DFT results

We ran r2SCAN on aluminum substituted for silicon at the (131) twin boundary in C54-structured TiSi2 (replacing Si at 1.4 Å from the GB plane, one solute per 0.73 nm² of boundary, axes chosen so that a < b < c) (remark: not checked against measurements) and found that its E_seg relative to a substitutional site in bulk TiSi2 (negative if bound) is -0.17 eV.